Compound, Space group, Case, Method, Remark, Result
tungsten(V) oxide (W2O5), Cmmm, +0.5% biaxial strain parallel to (001), rev-vdW-DF2, -, average volume per atom 13.2 A^3/atom
ordered MgS0.6Se0.4, R3m, -, HSEsol, -, calculated energy gap 3.63 eV
Si2GeO6, C222, -1.6% biaxial strain parallel to (001), DFT-PBEsol, -, longest Ge–X distance (X = first-shell neighbor) 1.728 Å; lattice strain perpendicular to the (001) planes 1.964 %
Ru3RhCo2Al6, Cm, -, DFT-PBEsol, doubtful, average DOS within approximately ±0.4 eV of the Fermi level 0.473 states/eV per atom